Simulation summary

Task: estimate the HSEsol result for an isolated sheet of tungsten molybdenum sulfide (WMoS4).
Answer: calculated minimum direct band gap 2.411 eV